Calculated properties

compound  symmetry  case  functional  atomic volume [Å3/atom]
NiZrF6  Fm-3m  +0.75% biaxial strain in the (001) plane  PBE0-1/3  16.2
tetragonal ZrNi2Cu  #139  -  HSE06  13.3